Computed values

cubic KCdI₃ (space group #221), pressurized to 6 GPa by r²SCAN => lowest zone-centre optic mode frequency (negative when imaginary) 10.50 1/cm
hexagonal MgCd₂S₃ (space group #186), pressurized to 4.5 GPa by r²SCAN => mean atomic volume 23 Å³ per atom
cubic ordered Ba₀.₅Sr₀.₅TiO₃ (space group #225) by LDA (remark: doubtful: it includes the strain energy of another functional's geometry) => formation enthalpy -3.5 eV per atom
trigonal Se (space group #152), under uniaxial strain of +1% in the [11-20] direction by PBE+D3(BJ) (remark: doubtful: it relaxed to a cell whose proportions differ from the given one's by over 8%) => electron effective mass 0.10 m₀